Calculated properties

a free-standing (011) film of 8 cation layers cut from polar orthorhombic (Pca21) Hf0.5Zr0.5O2, polar axis c, Hf and Zr in alternate planes, at -3% biaxial strain, with 1 × (OH⁻ added on the positive face and H⁺ added on the negative face) per 35 Å² cell
functional: r2SCAN+rVV10
remark: not checked against measurements
cation interlayer distance d_7,8, counted from the positive polar face: 1.669 Å

GeF3–SiH3 + H2O (aqueous Ge–Si cleavage, SiGe cluster model), pure water, 3 explicit water molecules added, associative alternative to the lowest pathway identified
functional: ωB97M-V/SMD//B3LYP-D4
remark: this method missed its lab check; ωB97M-V's barriers for Ge and SiGe are far above those from measured etch rates
overall free-energy barrier ΔG‡ (25 °C, largest climb from the reactants or any earlier minimum): 195.2 kJ mol⁻¹

TiO2(110) (rutile, initially clean) + 0.9 HF(ads) per nm², A = 1.15 nm² per surface cell
functional: r2SCAN+rVV10
remark: from a provisional projection; sensitive to the slab's thickness
mean ICOHP per H–O bond, added H with 1 O neighbours: -9.38 eV
mean H-O bond order (ICOBI) for added H bonded to 1 O: 0.78

gas-phase DEA reaction MoCl2Br + e⁻ → MoCl2 + Br⁻
functional: B2GP-PLYP-D3(BJ)//ωB97X-D3(BJ)
remark: not checked against measurements
thermodynamic threshold (T = 0 K): 0.19 eV

SiOCH model surface of methylated a-SiO2 (2.8 Si-CH3/nm², 1.4 OH/nm²), TiBr4 adsorbed, slab cell with a surface area of 1.45 nm²
functional: ωB97M-V//r2SCAN+rVV10
remark: not checked against measurements; one patch of a glass that a learned potential made; the slab may have a lower form
molecular adsorption energy (negative if bound): -0.63 eV

tetragonal P42/nmc Hf0.5Zr0.5O2 with Si substituting 6.25% of the cations, Hf15Zr15Si2O64 SQS supercell, one configuration, matched to the polar phase's (001) plane at -3% biaxial strain, own lowest-energy orientation
functional: r2SCAN+rVV10
remark: the tetragonal cell is distorted, and is tetragonal only on average
ECN(O): 3.0
d_mean(O), bond length: 2.061 Å

Si(100)-(2×1), with one OH and one H on each dimer, and every OH on the same side of the row, F atom (in C2HF3O2; bonded to C; one of 3 alike) of reacted CF3COOH (inserted into a surface Si-Si bond), coverage 0.85 per nm²
functional: PBEsol ΔSCF on r2SCAN+rVV10 geometries
remark: not checked against measurements; other products may be lower
F 1s binding energy shift relative to F bonded to C in gas-phase CF3COOH: -2.00 eV

4H-SiC, C_i, 4H polytype, charge -2, on the C site with 4 Si at 1.89 Å, atom: C with 1 C at 1.47 Å and 4 Si at 1.70 to 2.24 Å, part of the defect
functional: PBEsol ΔSCF on r2SCAN geometries
remark: such values missed their lab check
C 1s BE shift referenced to the mean over C sites in the pristine host: -2.38 eV

bare W(110) surface, reaction Hf(MeCp)2Me(OMe) → C14H19HfO* + H* (by C-H scission; Hf(MeCp)2Me(OMe) = methoxo(methyl)bis(methylcyclopentadienyl)hafnium) at a full inhibitor layer of 3-hexyne (bound by hexyne → C6H9* + ½ H2; 3.4 per nm²), less one molecule per cell,, 1.48 nm² surface unit cell, gas-phase pressure of 10 Pa
functional: transition-state theory on r2SCAN+rVV10
remark: not checked against measurements; an unconfirmed saddle; with estimated vibrations
Ea(from adsorbed state, 250 °C) in the Arrhenius rate law: 0.82 eV
log10 of the frequency factor for reaction of the adsorbed molecule in s⁻¹ at 250 °C: 10.7
decadic logarithm of the rate coefficient in s⁻¹ for reaction out of the adsorbed state at 250 °C: 2.8
common logarithm of the rate coefficient for the reverse process (per second) at 250 °C: 2.4
log10 of the reactive uptake coefficient at 250 °C: -7.7

cubic CaF2, V_Ca, charge -2, atom: Ca with 8 F at 2.25 to 2.40 Å, 3.8 Å from the defect
functional: HSE06 ΔSCF on r2SCAN geometries
remark: such values missed their lab check, which had only other elements
ΔEB(Ca 2p) relative to the perfect crystal: -1.09 eV

aqueous one-electron redox couple [VOF2(HF)(H2O)2]⁺, H⁺/[VF3(H2O)3]⁺
functional: r2SCAN-D4/SMD//B3LYP-D4 with no outer waters
remark: the same calculation in ωB97M-V/SMD missed its lab check; the method's mean absolute error on like measurements is 0.26 V
E°_red (vs. SHE): 1.04 V

ring-opening reaction of cyclo[CCHCHCHCH]* to adsorbed CHCHCHCHC over Rh(111)
functional: harmonic transition-state theory on RPBE//rev-vdW-DF2
log10 of the forward rate coefficient in s⁻¹ at 200 °C: 3.9
log10 of the forward rate coefficient in s⁻¹ at 300 °C: 5.4
log10 of the forward rate coefficient in s⁻¹ at 400 °C: 6.6
log10 of the reverse rate constant in s⁻¹ at 300 °C: 1.2

α-AlF3(11-20), reaction Al* + 3 F* + 2 H(Me2amd)(g) → Al vacancy + AlF(Me2amd)2(g) + 2 HF(g) (Me2amd = N,N'-dimethylacetamidinate) at a top Al atom (originally bonded to 5 F), 1.39 nm² cell
functional: rev-vdW-DF2//r2SCAN+rVV10
remark: r2SCAN+rVV10 missed its lab check on which materials etch
total reaction energy per atom removed: 3.77 eV

Ir(111), with a quarter layer of O in fcc hollows (2×2), surface Ir atom (bonded to 9 Ir, and to I of the adsorbate; 1.2 Å below the adsorbate-free surface's top heavy atom; one of 3 alike) beside intact adsorbed HfI4, coverage 0.98 per nm²
functional: PBEsol ΔSCF on r2SCAN+rVV10 geometries
remark: its lab check passed, but had no case like this; partly dissociated, with a bond stretched by over 18%; at best metastable, as a reacted form is lower; a bond of the surface opens
Ir 4f7/2 core-level binding energy relative to EF (calibrated against one experimental peak): 60.38 eV
Ir 4f7/2 binding energy shift relative to the substrate peak: -0.43 eV

substitutional C on the O site in the Ti3AlC(001)/m-HfO2(001)/Ti3AlC(001) metal–insulator–metal stack, N = 7.5×10¹³ cm⁻², 1.5 Å from the electrode's outermost plane at interface 1, site with 2 Hf and 1 Ti bonds
functional: HSE06
remark: one site in one model; the defect moves or rebonds away from this site; run without spin; not checked against measurements
defect formation energy (DFE) at the electrode's EF, w.r.t. C(graphite) and molecular O2: 4.42 eV

SnO2 (P42/mnm) with Si on 6.25% of the Sn sites (1.7×10²¹ cm⁻³), periodic array of neutral dopants, at the undoped r2SCAN lattice, no spin-orbit coupling
functional: TASK on r2SCAN geometries
remark: not checked against measurements
host-core-aligned shift of the valence band maximum (VBM) with doping: 0.212 eV
spectral weight retained by the valence band edge: 86 %
Si share of the VB edge: 0.0 %
shift of the conduction band minimum on doping, referenced to the host atomic cores: -0.063 eV
unfolded weight at the conduction band edge Ec: 99 %
atom-projected weight of Si at the conduction band edge EC: 1.9 %